AlSc₃N₂ (P6₃/mmc, no. 194), arsenic replacing nitrogen, 1 in 16 / vdW-DF2 (remark: doubtful: it includes the strain energy of another functional's geometry) / substitutional energy: 4.30 eV
Pd₅Ge(110) slab (C2/m, no. 12), 8.9 Å film / HSE06 / theoretical energy band gap: 0.00 eV